First-principles data

Within PBEsol, (Sc, Li) co-doped rutile TiO2 (1 Ti-site Sc and 1 interstitial Li in 16 f.u.) (space group P1, fully optimized lattice, most stable atomic arrangement found) (remark: not checked against measurements; the rutile cell can't hold a distortion that may lower it) is found to have a wavenumber of the lowest-lying optic mode at the Brillouin-zone centre (49-atom cell, no LO–TO splitting) of 57 cm^-1 and a frequency of the highest zone-center optical mode (49 atoms per cell, no LO/TO splitting) of 799 cm^-1. the dissociation of adsorbed NiCl2 into adsorbed NiCl and Cl on Al/Ni-terminated NiAl(110) with 12.8 preadsorbed H atoms per nm² (cell cross-section 0.94 nm^2) was studied in harmonic transition-state theory on optB88-vdW//rev-vdW-DF2 (remark: the same calculation in rev-vdW-DF2 missed its lab check on clean surfaces' barriers; the barrier may be too high, as the path starts above the reactants' lowest state; the saddle has no imaginary mode on a rigid slab; the layer rearranges into a higher form than its reference, and a lower one may exist), where its log10 of the reverse reaction rate per site in s⁻¹ at unit coverages and 300 °C equals 8.4 and its log10(reaction probability per collision from the gas) at 300 °C, site blocking by the layer ignored equals 0.0. Within harmonic transition-state theory on r2SCAN+rVV10//rev-vdW-DF2, SiH2I2* → SiH2I* + I* on Cl-precovered, Si-terminated tetragonal WSi2(112) (8.0 Cl/nm²) (cell cross-section 1.24 nm^2) (remark: the same calculation in rev-vdW-DF2 missed its lab check on clean surfaces' barriers; the layer has a lower arrangement that the search missed; the surface itself rearranges; counts from the reactant's rearranged layer; the top may be too high, as its layer is in a higher form than the reactant's; may include a further rebuilding of the surface; no saddle, and the path may rise further) is found to have a log10(reaction probability per collision from the gas) at 300 °C, site blocking by the layer ignored of -25.7. Within HISS, an O vacancy near the interface of amorphous HfO2 on one-layer WSe2 (5.2 Å deep in the a-HfO2 layer measured from interface 1, bonded to 4 Hf) (remark: one site in one model; shallow levels aren't counted; a nearby site is lower; a lower state of another sort isn't counted; a lower structure may be missing) is found to have a stable charge q (EF at the ML WSe2 VBM) of 2 e and a stable charge state with the Fermi level at the conduction band minimum of monolayer WSe2 of 0.00 e. hydrogen-occupied oxygen vacancy (one H) in a-In-Ga-Zn-O, metal atomic ratio In:Ga:Zn = 3:2:1 (charge state -1, H bonded to Ga (1.52 Å), closest O 2.60 Å away from H) was studied in r²SCAN (remark: a learned potential made the glass; this method's wavenumbers just missed their lab check), where its ω_max of H (harmonic) equals 2123 cm^-1 and its QB(H) equals -0.33 e. Cr migration by the vacancy mechanism in Ni2Si [Pnma] (on Ni's site, paired with a vacancy of Ni, axes b < a < c) was studied in r²SCAN (remark: not checked against measurements), where its vacancy–solute binding energy, positive for attraction equals 0.16 eV. The reaction Si-Si + H2 → Si-H + H-Si of one molecule with one Si-Si bond in silicon-rich amorphous SiN:H containing 13 at.% hydrogen (modeled as Si52N56H16) (at one 2.37 Å bond picked as typical, with the attacked Si bonded to 2 N and 2 Si, and the leaving Si to 1 H, 2 N and 1 Si at angles of 100°, 114° and 119° to the bond) was studied in PBE0-D3(BJ) on r2SCAN+rVV10 geometries (remark: the same calculation in r2SCAN+rVV10 missed its lab check on reaction energies; the glass is a bond-switching model), where its energy of the product minus that of the free molecule plus the empty glass equals 0.57 eV. Within r2SCAN+rVV10, an individual Ag adatom on Cu(111) at +1.5% (tensile) in-plane biaxial strain (remark: not checked against measurements) is found to have a lowest-barrier direction's hop activation energy of 0.047 eV. Within r2SCAN+rVV10, the reaction O-H* + BH3 → O-BH2* + H2 (first ligand exchange) on hydroxylated m-HfO2(-111) surface with 2.3 nm⁻² terminal and 2.3 nm⁻² bridging OH (slab area 1.31 nm² per cell) (remark: other bonds change too) is found to have a computed thin-slab Eg at the TS including surface states of 4.82 eV and a computed thin-slab band gap including surface states after the reaction and removal of any gaseous product of 4.64 eV. a cluster of 3 Fe atoms on the bare RuO2(110) surface (most favorable lying-down configuration) was studied in PBEsol (remark: the slab's magnetism may be an artefact), where its r_min(Fe-Fe) within the cluster equals 2.27 Å, its shortest distance to a surface O atom equals 1.85 Å, its overall charge state of the cluster from Bader charge analysis equals 1.97 e, its net spin magnetization of the cluster by Hirshfeld partitioning equals 9.2 μ_B and its adhesion energy relative to the free cluster frozen in its supported geometry (positive = bound) equals 9.03 eV. Within RPBE//r2SCAN+rVV10, the reaction RuCp2 → Ru(C5H5)* + C5H5* (dissociative adsorption) on bare Pt(111) (1.07 nm² cell) (remark: r2SCAN+rVV10 missed its lab check on barriers; a higher saddle may lie on the way; its electronic state is in doubt; the saddle covers only a later part of the step) is found to have a ΔE‡ (largest minimum-to-saddle-point energy rise) of 0.25 eV. A Si atom (bonded to 2 O at 1.65 to 1.66 Å, 1 C at 2.07 Å and 1 Si at 2.46 Å; 1.4 Å from the defect's centre; 1.5 Å into the amorphous SiO2 from the interface at the C face (000-1) of 4H-SiC) at an O vacancy (charge 0; 2.3 Å into the amorphous SiO2 from the interface at the C face (000-1) of 4H-SiC) in a stack of nitrided 4H-SiC/SiO2 stack with (0001) and (000-1) interfaces was studied in PBEsol ΔSCF on HSE06 geometries (remark: atoms' shifts narrowly missed their lab check; one small model of the interface; the frozen core made Si's shifts 12% too large in test molecules; includes this model's interface dipole), where its Si 2p core-level shift relative to the mean binding energy inside defect-free 4H-SiC equals 1.65 eV, its Si 2p core-level shift in the initial-state approximation, relative to the average for atoms inside the 4H-SiC in the absence of the defect equals 1.21 eV and its Si 2p final-state shift with respect to the mean line in the interior of pristine 4H-SiC equals 0.44 eV.